At the RPBE on r2SCAN geometries level, the Hf recoil in hafnium oxide (HfO$_2$) (monoclinic baddeleyite structure, axes a < b < c, β = 99°, bonded to 7 O, 192-atom cell at 0 K, kicked about 3° off [100], 33° from pointing at a bonded neighbour, on a line that passes 1.1 Å from the O atom 1.7 Å ahead, one trajectory after a recoil of 14.3 eV) (remark: not checked against measurements; may be off, as a trajectory didn't conserve energy well) shows a maximum potential energy along the trajectory relative to the perfect crystal of 10.80 eV.
According to CCSD(T)//ωB97X-D3(BJ), the MnO + Br⁺ + 2e⁻ channel in the electron ionization of gas-phase MnOBr (remark: not checked against measurements) has a thermochemical onset at 0 K of 14.79 eV.
According to RPBE, the non-symmetric 90° grain boundary on (1 0 $\bar{3}$)_1/($\bar{5}$ 3 6)_2 in Ru$_2$Al$_3$ of the Os$_2$Al$_3$ type (remark: not checked against measurements) has a grain boundary formation energy of 1.42 J m-2.
According to r2SCAN+SOC, Lu$_2$Pd$_2$In intermetallic in P4/mbm, #127 (r2SCAN lattice parameters and atomic positions) has a Fermi velocity averaged over the Fermi surface of 5.26 ×10⁵ m/s.
According to r2SCAN+rVV10, an m-ZrO$_2$ (001) slab in vacuum (P21/c, 6 cation layers) (H$_2$O coverage of 1 per 27 Å² on each side) (remark: not checked against measurements) has an E − E$_{ref}$ (ref.: bulk monoclinic P21/c with isolated H$_2$O at 0 K) of 153.0 meV per cation.
According to ωB97M(2)//PBE0-D3(BJ), the gas-phase reaction Nb(NtBu)(OiPr)3 → Nb(NtBu)H(OiPr)2 + Me2CO (remark: not checked against measurements; the saddle lies below the separated products) has a one-step activation enthalpy at 298 K of 184.1 kJ/mol.
At the ωB97X-D3(BJ) level, the transition state of the gas-phase abstraction Cu(iPr-amd) + CH3 → Cu(CH3CH(CH3)NC(CH3)NC(CH3)CH3) + CH4 (doublet path; iPr-amd: N,N'-diisopropylacetamidinate) shows a magnitude of the imaginary wavenumber of 1313 cm-1, a length of the extra copper-carbon bond connecting the two reaction partners of 2.01 Å, a Mayer bond order for the additional inter-reactant Cu-C bond of 0.65, a Hirshfeld charge of the first reactant fragment of 0.14 e and an excess of spin-up over spin-down electrons on the first reactant's atoms of 0.79.
According to rev-vdW-DF2, C in place of one Rh atom 1.8 Å below the Rh(100) surface (C relaxes off the site) (remark: this method missed its lab check on pure metals) has a substitution energy E$_{subst}$ with CH$_4$ gas minus 2 H$_2$ as the C source and solid Rh as the Rh sink of 2.06 eV and an E$_{segr}$ from a like site at 3.7 Å depth to this site (negative if exothermic) of -1.52 eV.